We ran SCAN on Co1 Ir3 P4 Sb4 in P1, no. 1 (remark: doubtful: it includes the strain energy of another functional's geometry) and found that its excess enthalpy over a mechanical mixture of P21/c IrSbP and P21/c CoSbP is 11.59 meV atom⁻¹.